Computed values

1. V2Se3 (P-1), (010) facet, 13.2 Å film: HSEsol (remark: not the ground state) net moment 0.80 μB per atom
2. CaMgIn (I4/mmm), O_i^{×}, 30-atom cell, from the pure elements: r²SCAN+rVV10 defect formation energy -4.75 eV